First-principles data

Task: estimate the HSE06 result for a Ni-on-Mn substitution (Ni_Mn) in quadruple perovskite YMn3Al4O12 (substitution level 1/6) (remark: not the ground state).
Answer: computed gap between filled and empty levels 2.763 eV, net spin moment of the cell 21 μB and largest spin moment on one atom 3.827 μB

Q: What does GGA-PBEsol give for MgCd2Hg2Se5 (space group I-4m2)?
A: The lowest optical phonon at the zone centre (negative if imaginary) is 20.89 cm⁻¹.

Q: What does r²SCAN+D3(BJ) give for AgInSbS4 (space group Imma)?
A: The density of states within about 0.4 eV of the Fermi level is 0.301 states/eV per atom.

Q: What does r²SCAN+D4 give for In substituting for Zn in ZnO2 (space group Pa-3) (1 in 16)?
A: The net spin moment of the cell is 1 μB and the largest spin moment on one atom is 0.462 μB.

Task: estimate the HSE06 result for Ag4Hg2SiGeSe4Te4 (space group C2).
Answer: volume 29.3 Å³/atom

Q: What does r²SCAN+rVV10+SOC give for a (100) slab of Ca2In3 (space group Fdd2) (8.1 Å slab) (remark: doubtful: it includes the strain energy of another functional's geometry)?
A: The surface energy is 0.84 J/m2.

Q: What does HSE06 give for a (010) slab of roterbärite (CuPdBiSe3) (11.9 Å slab)?
A: The surface energy is 0.51 J/m2.

Task: estimate the GGA-PBEsol result for AgNbS3 (space group Cmcm).
Answer: formation energy -0.75 eV/atom